Calculated properties

free-standing (111) slab of monoclinic (P21/c) ZrO₂ with 6 cation layers, no surface passivation, Gd incorporated on Zr sites of the second cation layer from the top, 2 per 49 Å² cell along with 1 oxygen vacancy
functional: r²SCAN on r²SCAN+rVV10 geometries
remark: the same calculation in r2SCAN+rVV10 missed its lab check
energy change on dopant segregation from the film center (negative if energetically preferred): -0.584 eV per Gd